Calculated properties

ZrO₂ (Pca2₁) doped with Sn at 6.25% of the cation sublattice, stress-free, one quasi-random Zr30Sn2O64 cell, uniform polarization reversal with the polar and spacer layers swapping roles by r2SCAN+rVV10 → mean anion displacement relative to the cations 0.558 Å, effective anion charge averaged over the switching path -1.96 e
wurtzite aluminium nitride, P substituting for Al, charge -1, spin 1/2, about Cs symmetry, nucleus: N with 4 Al at 1.88 to 1.91 Å, 3.29 Å from the atom with the most spin, mean of 2 alike by r2SCAN on HSE06 geometries (remark: this charge is never the stable one; in a test radical the isotropic part was over 25% off the all-electron value) → a_iso(¹⁴N) 4.66 MHz, ¹⁴N dipolar HFCC A_dip (A∥ = A_iso + 2A_dip) 0.72 MHz
N₂H₄* → NH₂NH* + H* on Ir(111) already carrying 3.9 × 10¹⁴ NH/cm², 1.03 nm² cell by harmonic transition-state theory on RPBE//rev-vdW-DF2 (remark: the layer has a lower arrangement that the search missed; the search may have missed a lower arrangement of the layer) → log10 k_fwd (s⁻¹) at 200 °C 3.9, log10 k_fwd (s⁻¹) at 300 °C 5.3, log10 k_fwd (s⁻¹) at 400 °C 6.3, log10 of the reverse rate constant in s⁻¹ at 300 °C, per site at unit coverages 8.7
orthorhombic Ni₄Ca₄Ge₃ (#63), r2SCAN structure, axes a < b < c by r2SCAN + spin-orbit coupling → Fermi velocity averaged over the Fermi surface 5.08 ×10⁵ m/s
hydroxylated (101) face of α-cristobalite (SiO₂) bearing 4.9 Q³ silanols per nm², etch step (*O)3SiF + H2(g) → (*O)2SiHF + *OH (H2 breaking the Si-O back bond), 1.63 nm² cell by RPBE//r2SCAN+rVV10 (remark: not checked against measurements) → E_ads of the reactant (negative if bound) 0.02 eV, product energy relative to the separated reactants 1.71 eV, reaction energy ΔE at the best site identified (product minus isolated reactants) 1.09 eV
clean NiAl(110), surface Ni atom (bonded to H, 6 Al and 4 Ni, and to Si of the adsorbate; level with the adsorbate-free surface's top heavy atom; one of 2 alike) beside intact adsorbed SiH4, coverage 1.08 per nm² by r2SCAN ΔSCF on r2SCAN+rVV10 geometries (remark: its lab check passed, but had no case like this; partly dissociated, with a bond stretched by over 18%) → BE(Ni 2p3/2) relative to the Fermi edge with single-line experimental calibration 853.39 eV, Ni 2p3/2 chemical shift referenced to the substrate's own Ni 2p3/2 line 0.51 eV, Ni 2p3/2 XPS shift due to initial-state effects, measured from the substrate's own peak 0.54 eV, core-hole screening contribution to the Ni 2p3/2 BE shift relative to the substrate signal -0.03 eV
O₂ on W(110) precovered with 0.5 ML O in threefold hollow sites, (2×1) cell, coverage 0.88 per nm², intact by r2SCAN+rVV10 (remark: not checked against measurements; a lower site may have been missed; at best metastable, as a reacted form is lower in r2SCAN+rVV10) → adsorption energy (negative if bound) -3.16 eV
polar orthorhombic (Pca21) Hf0.5Zr0.5O2 with Ga on 3.12% of the cation sites, Sc on 3.12% of the cation sites and compensating vacancies on 1.56% of the O sites, stress-free, one quasi-random Hf15Zr15GaScO63 cell, lowest unconstrained path found for polarization reversal in 32 formula units by PBEsol (remark: not checked against measurements) → ferroelectric switching energy barrier 42.6 meV per formula unit
gaseous SnBr3, name: tin tribromide by PBE0-D3(BJ)//ωB97X-D3(BJ) (remark: not checked against measurements) → vertical ionisation energy (VIE) 9.02 eV, adiabatic ionisation potential (AIP) 8.26 eV, VEA 3.22 eV, electron affinity (adiabatic) 3.91 eV, anion vertical detachment energy 4.26 eV
wurtzite GaN with In on 16.7% of the cation sites, (0001) film at +1% biaxial strain, one quasi-random Ga40In8N48 cell, single domain by r2SCAN (remark: the same calculation in r2SCAN+rVV10 missed its lab check) → d33,eff of a clamped film along the film normal 2.82 pm/V
amorphous In-Zn oxide (In:Zn = 1:1), O atom (bonded to 3 In and 1 Zn at 2.11 to 2.27 Å), defect-free, quenched sample 3 by HSE06 on r2SCAN geometries (remark: such values missed their lab check; a learned potential made the glass) → ¹⁷O quadrupole coupling constant (C_Q) -2.91 MHz
Al-decorated Σ9 (221)[11̄0] symmetric tilt grain boundary in fcc Rh, 1.15 solute atoms per nm² by PBEsol (remark: the same calculation in r2SCAN missed its lab check) → segregation energy at the most stable site, relative to the most stable site in bulk Rh (negative = bound) -0.08 eV